Calculated properties

| crystal | symmetry | theory | formation energy per atom [eV atom⁻¹] |
|---|---|---|---|
| Rb₂LiInI₆ | R3̄ | r2SCAN+rVV10 | -1.2 |
| Re₆CoB₂ | Pbcn | r²SCAN | -0.1 |
| KFeF₅ | C2/c | r2SCAN+U | -2.5 |
| LiNi2NbO6 | R3 | r²SCAN | -1.8 |
| Sr₂ScO₄ | I4/mmm | GGA-PBE | -2.8 |
| LiLu2PS2 | P-3m1 | r2SCAN+rVV10 | -2.0 |
| LaBiThSe₂ | Pnma | r2SCAN+rVV10 | -1.7 |
| Ba₂₀Er₉NbO₃₆ | P3̄ | r²SCAN | -3.2 |